DFT results

rev-vdW-DF2 predicts that the band of the Hf-Cl stretch of Cl bonded to Hf (the lower in wavenumber of 2 such; one mode per cell) at the reacting site after the step O-HfCl3* + N2H4 → O-HfCl2(NHNH2)* + HCl (earlier: HfCl4 binds at O-H and loses Cl as HCl) on hydroxylated α-cristobalite SiO₂(101) (single silanols, 4.9 OH/nm²) (1.6 nm² cell) (remark: not checked against measurements; the product may have lower forms; less sure, as it couples to atoms that were held) has an absolute IR intensity A per cell (E-field perpendicular to the surface) of 4.9 km/mol.

rev-vdW-DF2 gives the band of the Si-H stretch of SiH bonded to Ge and two Si (one mode per cell) at the reacting site after the step GeH4(g) → GeH3* + H* (at the two atoms of one dimer (bare Si and bare Si)) on clean Si0.75Ge0.25(001)-2×1 (2.4 nm² cell) (remark: not checked against measurements; the product may have lower forms) an absolute IR intensity A per cell (E-field perpendicular to the surface) of 16 km/mol.

PBEsol gives the band of the Si-H stretch of SiH3 bonded to Sn (one mode per cell) at the reacting site after the step SiH4(g) → SiH3* + H* (at the two atoms of one dimer (bare Si and bare Sn)) on adsorbate-free Si(001)-(2x1) (2.4 nm² cell) (remark: not checked against measurements; the product may have lower forms; rough, from few k-points) an IR band intensity per simulation cell (sum over both field directions parallel to the surface) of 43 km/mol.

PBEsol gives the band of the skeletal bend at OH bonded to two Hf (mixed with the antisymmetric Hf-O stretch of OH bonded to two Hf; bend of OH bonded to two Hf; one mode per cell) at the reacting site before the step O-H* + HfCl4 → O-HfCl3* + HCl on hydroxylated monoclinic HfO2(001), with 7.6 bridging OH per nm² (1.1 nm² cell) (remark: not checked against measurements; less sure, as it couples to atoms that were held) an absolute IR intensity A per cell (E-field perpendicular to the surface) of 4.8 km/mol.